crystal  functional  vertical distance across the interface [Å]
Pt(111)/YPO4(100)  r²SCAN+rVV10  2.06